Computed values

A (11-20) film of IrCo2Ni (about 8 Å thick) was studied in HSE (remark: doubtful: the run may have ended in a false, metastable or unconverged electronic or spin state), where its workfunction equals 4.31 eV.

a TiPSe(001) slab [Immm, orthorhombic] (12.0-Å-thick slab) was studied in v2-sregTM, where its workfunction equals 5.27 eV.